GGA-PBE predicts that Zn2SSe (P3m1, No. 156) (+0.8% biaxial strain parallel to (0001)) has a strain-induced change in total energy of 0.852 meV per atom and a direction-averaged in-plane stress σip (positive for tension) of 1.025 GPa.
PET-OMat-S (machine-learned potential) gives wurtzite InN (P6_3mc, No. 186) (+3.6% biaxial strain parallel to (0001)) a strain-induced change in total energy of 28.10 meV per atom and a direction-averaged in-plane stress σip (positive for tension) of 7.444 GPa.
PBEsol+D3(BJ) predicts that half-Heusler AlLiSi (-1% biaxial strain parallel to (110)) has a strain-induced change in total energy of 1.846 meV per atom and a direction-averaged in-plane stress σip (positive for tension) of -1.785 GPa.
Stillinger-Weber (force field) gives zincblende CdS (+0.75% biaxial strain parallel to (110)) a strain-induced change in total energy of 1.160 meV per atom and a direction-averaged in-plane stress σip (positive for tension) of 0.989 GPa.
PBE+D3 predicts that GaInN2 (R-3m, No. 166) (-3% biaxial strain parallel to (0001)) has a strain-induced change in total energy of 29.78 meV per atom and a direction-averaged in-plane stress σip (positive for tension) of -14.84 GPa.
DFT-LDA gives InScN2 (P3m1, No. 156) ((0001) biaxial strain, ε∥ = -3%, ε⊥ = 0) a strain-induced change in total energy of 31.62 meV per atom and a direction-averaged in-plane stress σip (positive for tension) of -12.36 GPa.
spline MEAM (force field) predicts that α-Ti (P6_3/mmc, No. 194) (-3.6% biaxial strain parallel to (0001)) has a strain-induced change in total energy of 33.75 meV per atom and a direction-averaged in-plane stress σip (positive for tension) of -9.116 GPa.
GGA-PBEsol predicts that tetragonal BaO2 ((001) biaxial strain, ε∥ = +2.4%, ε⊥ = 0) has a strain-induced change in total energy of 9.997 meV per atom and a direction-averaged in-plane stress σip (positive for tension) of 4.259 GPa.